First-principles data

Formula & Space group & Case & Method & Total magnetic moment per atom [Bohr magnetons per atom] \\
\hline
PtCo3Al4 & Im-3m & - & HISS & 0.46 \\
VPtSe2Te2 & - & sheet & DFT-PBEsol & 0.14 \\